First-principles data

LDA + Kubo-Greenwood on PBEsol geometries gives randomly placed Ru atoms on Al sites in Al (Fm-3m) (5.8 per 100 lattice sites, atoms at rest, averaged over directions) a ρ_res of 32.1 micro-ohm cm and a residual electrical resistivity normalized by defect concentration of 5.6 μΩ cm per % of sites.
r²SCAN + Kubo-Greenwood on PBEsol geometries predicts that randomly placed Ge atoms on Al sites in RuAl (Pm-3m) (6.1 per 100 lattice sites, or 12% of the Al sites, atoms at rest, averaged over directions) has a ρ_res of 2.5 micro-ohm cm and a residual electrical resistivity normalized by defect concentration of 0.41 μΩ cm per % of sites.
LDA + Kubo-Greenwood on PBEsol geometries predicts that randomly placed Ar atoms on Al sites in CuAl2 (I4/mcm) (6.2 per 100 lattice sites, or 9% of the Al sites, atoms at rest, averaged over directions) (remark: the lattice partly rebuilt itself on relaxing; a cell changed shape, which a film might not allow; not fully relaxed) has a ρ_res of 59.8 micro-ohm cm and a residual electrical resistivity normalized by defect concentration of 9.7 μΩ cm per % of sites.
r²SCAN + Kubo-Greenwood on PBEsol geometries predicts that a random distribution of Mo on the Ir sublattice of Ir (Fm-3m, No. 225) (5.8 per 100 lattice sites, atoms at rest, averaged over directions) (remark: spin-orbit coupling, which is left out, would probably raise it) has a ρ_res of 11.6 micro-ohm cm and a residual electrical resistivity normalized by defect concentration of 2.0 μΩ cm per % of sites.
LDA + Kubo-Greenwood on PBEsol geometries gives a random distribution of Br on the Ru sublattice of Ru (P6_3/mmc, No. 194) (3.1 per 100 lattice sites, atoms at rest, averaged over directions) a ρ_res of 30.3 micro-ohm cm and a residual electrical resistivity normalized by defect concentration of 9.7 μΩ cm per % of sites.
r²SCAN + Kubo-Greenwood on PBEsol geometries gives randomly placed Ti atoms on Sc sites in Al3Sc (Pm-3m) (5.8 per 100 lattice sites, or 23% of the Sc sites, atoms at rest, averaged over directions) (remark: the extrapolation to zero broadening is over 20% unsure) a ρ_res of 9.8 micro-ohm cm and a residual electrical resistivity normalized by defect concentration of 1.7 μΩ cm per % of sites.
PBEsol + Kubo-Greenwood gives anti-site disordering in Al3Zr4 (P6/mmm, No. 191) (long-range order parameter 0.01, where 1 is ordered and 0 random, atoms at rest, averaged over directions) (remark: not checked against measurements; the lattice partly rebuilt itself on relaxing; a cell changed shape, which a film might not allow) a ρ_res of 171 micro-ohm cm.